DFT results

Calculations on RbZnAuS2 (Cmme) with vdW-DF-C09 yield a volume of 24 Å3/atom.
With DFT (PBEsol), we obtain for RbRhSe2 (R-3m) an average electron effective mass of 0.26 mₑ.
Calculations on TlHF2 (R-3m) (+1% uniaxial strain along [0001]) with HSE06+BSE yield a binding energy of the lowest Q = 0 exciton of 1.041 eV, a lowest dipole-allowed exciton energy of 4.518 eV and a n(589 nm) with excitonic effects of 1.817.
With DFT (r2SCAN), we obtain for VTa4TiC6 (No. 164) a ρ_calc of 11.66 g cm⁻³, an average nearest-neighbor distance ⟨dNN⟩ of 2.188 angstrom, an a-axis length of 3.116 angstrom, a unit-cell edge length c of 15.15 angstrom and a mean bond length between the Ti site and its 6 nearest neighbours of 2.193 angstrom.
With DFT (PBEsol), we obtain for CoAuIn3 (No. 156) an elastic constant C33 of 194.2 GPa, an elastic constant C44 of 45.08 GPa, an orientationally averaged unscreened plasma frequency of 4.165 eV, a bare in-plane plasma frequency ωp,ab of 4.583 eV, an intraband plasma energy for polarisation parallel to the c axis of 3.165 eV and a ⟨ρλ⟩ (orientational average) of 19.05 10⁻¹⁶ Ω m².
With hybrid DFT (HSE06), we obtain for Hf3ZrAu4Al4 (No. 44) (remark: doubtful: the cells may differ in a second way, such as a distortion that only some of them made, so their differences needn't come from the stated change) a density of states N(E) averaged over approximately EF ± 0.4 eV of 0.225 states/eV per atom.
Calculations on BaSrF2 (No. 166) (biaxially strained by -1.5% in the (0001) plane) with PET-MAD-S 1.6 (machine-learned potential) yield a minimum optical phonon frequency ω_min at the Γ point (imaginary modes negative) of 75.30 cm⁻¹.
With AM05, we obtain for CuInSO (No. 12) an E_form of -0.7 eV/atom.
Calculations on Nb2SiSb3 (P-4m2) with DFT (r2SCAN) yield a phonon-limited in-plane resistivity ρab at 300 K of 45.54 micro-ohm cm, a c-axis electron-phonon resistivity at 300 K of 74.24 micro-ohm cm, a λ of 0.308 and an electron mean free path at 300 K of 6.074 nm.
With DFT (PBEsol), we obtain for CsLaO2 (No. 194) a ρ_calc of 6.154 g cm⁻³, an average nearest-neighbor distance ⟨dNN⟩ of 2.613 angstrom, an a-axis length of 3.736 angstrom, a unit-cell edge length c of 13.56 angstrom and a mean bond length between the La site and its 6 nearest neighbours of 2.451 angstrom.
With MS1, we obtain for hexagonal Co2Ge (P63/mmc) a density of states N(E) averaged over approximately EF ± 0.2 eV of 0.753 states/eV per atom.
Calculations on Y2HfN (No. 71) (lattice fixed to that of Sc2HfN) with DFT (r2SCAN) (remark: without LO-TO splitting) yield a highest-frequency Γ mode without LO–TO splitting of 563 cm⁻¹.